First-principles data

When the Hf-Hf pair (Hf_{Y}–Hf_{Y}) in cubic Y₂O₃ in #206 (charge -1, spin 1/2, on the Y site with 6 O at a mean 2.28 Å and the Y site with 6 O at a mean 2.28 Å, about C1 symmetry, nucleus: Y with 6 O at 2.28 to 2.36 Å, 3.84 Å from the atom with the most spin) is calculated with HSE06 (remark: hardly checked against measurements for such a metal; the orbital term is left out, and may be large; the isotropic part lacks core polarization), the ⁸⁹Y HFC principal value (smallest in magnitude) is -26.6 MHz, the ⁸⁹Y principal hyperfine coupling constant (intermediate in magnitude) is -26.6 MHz and the yttrium-89 principal hyperfine coupling of greatest magnitude is -31.5 MHz. When the elementary step CH₂CH* → CH₂C* + H* at the Si/Ti-terminated (0001) surface of Ti₅Si₃ is calculated with rev-vdW-DF2 (remark: the program warned about an electronic state), the transition-state C–H bond length for the bond being broken is 1.42 Å, the imaginary frequency of the transition state (magnitude, rigid slab) is 530 1/cm, the Q_ads^TS (Bader, net) is -1.45 e and the ZPVE correction to the forward barrier height is -0.09 eV. We ran r²SCAN+rVV10//rev-vdW-DF2 on Al(CH₃CH(CH₂)CH₃)Cl₂ adsorbate on NiAl(100) with Al termination (remark: the same calculation in rev-vdW-DF2 missed its lab check) and found that its adsorption energy, with more negative values meaning stronger binding is -2.88 eV and its formation energy taking Al(s), CH₄(g), HCl(g) and H₂(g) as the reference states is -2.24 eV. We ran HSE06 on Al on Ge's site next to Si on Ge's site in α-quartz GeO2 in P3121 (charge 0, spin 1/2, about C1 symmetry, nucleus: O with 1 Al at 1.72 Å and 1 Ge at 1.72 Å, 2.68 Å from the atom with the most spin) (remark: HSE06, which gave the structure, may spread the hole too far) and found that its ¹⁷O principal hyperfine coupling constant (smallest in magnitude) is 4.78 MHz, its ¹⁷O principal hyperfine coupling constant (middle by magnitude) is 4.88 MHz, its ¹⁷O A-tensor eigenvalue of largest magnitude is -54.4 MHz and its core-polarisation term of the isotropic ¹⁷O HFCC is 16.6 MHz.